Crystal; Symmetry; System; expt.; Method; Remark; Result
Sr3Sc3Sb4; P2/m; -; -; r²SCAN; -; magnetic moment 0.03 μ_B/atom
In2SnTe (01-12); R3m; -; -; r2SCAN+rVV10; perhaps lowered by a distortion; surface formation energy 0.47 J/m2
FeTa3O6F6; P-1; -; -; r2SCAN+U+rVV10; -; density ρ 6.21 g/cm^3
Sc4BN5; P21/c; -; -; r²SCAN; -; ΔH_f -1.95 eV atom⁻¹
La5Al12; Pmmm; -; -; r²SCAN; -; ΔH_f -0.50 eV atom⁻¹
ordered TiGe0.5Si1.5; Pmmn; -; -; r²SCAN; -; ΔH_f -0.50 eV atom⁻¹
LaNb2O6; Pnma; double counting: following, bands: pbesol, kelvin: 600; -; PBEsol+DMFT at 600 K, paramagnetic; -; "PM-state E_gap (DMFT) 0.0 eV; effective mass enhancement from dynamical mean-field theory 1.25; γ_DMFT per f.u. 10.2 mJ/(mol K²); largest persistent on-site moment along one axis in the paramagnetic DMFT solution 0.18 μB; largest instantaneous local magnetic moment along one axis from DMFT 1.41 μB"
NbMoC; Fdd2; -; -; r²SCAN; -; "modulus of rigidity 142 GPa; modulus of elasticity in tension 364 GPa"
BaLaTaO5; P212121; no spin; -; r²SCAN; -; ΔH_f -3.40 eV atom⁻¹
IrBiSb; P21/c; -; -; r²SCAN; -; "modulus of rigidity 69 GPa; modulus of elasticity in tension 172 GPa"
Ca9Nb7O24 (010); P-1; -; -; r²SCAN; -; surface formation energy 1.23 J/m2
MnFe2O4; P3m1; -; MnFe2O4 (spinel, Fd-3m): saturation moment per atom 0.714 μB; r2SCAN+U; -; magnetic moment 0.00 μ_B/atom
La2RuN3 (001); Immm; -; -; r²SCAN; -; surface formation energy 1.07 J/m2
Pd5B; P21/c; -; -; r²SCAN; -; bulk modulus 173 GPa
ordered Ga0.75Al0.25N; Pmn21; -; -; HSE06; -; atomic volume 11.1 Å³ per atom
Na2CoSn5; I-42d; -; -; r²SCAN; -; "density ρ 5.40 g/cm^3; decomposition energy (negative if stable) 140 meV/atom; E_coh per atom 2.91 eV atom⁻¹"